Computed values

* acidic Si–O hydrolysis (cluster: Si(OSiH₃)(OH)₂-OH, model for: SiO₂, etchant: aq. H₃O⁺), 3 further explicit waters, etchant at 1 mol/L, associative path: ωB97M-V/SMD//B3LYP-D4 (remark: this method missed its lab check; probably too high, as the hydronium must stay beside the bond) E_el(reactant complex) − E_el(separated reactants) -40.0 kJ/mol, electronic energy ΔE of transition state 1 (hydrogen transfer and Si–O bond formation) referenced to the free reactants 4.7 kJ/mol, adduct-intermediate electronic energy measured from the reactants at infinite separation -4.9 kJ/mol, relative electronic energy of transition state 2 (Si-O scission and H transfer, separated reactants as zero) 4.3 kJ/mol, electronic energy of the post-reactive complex measured from the reactants at infinite separation -40.0 kJ/mol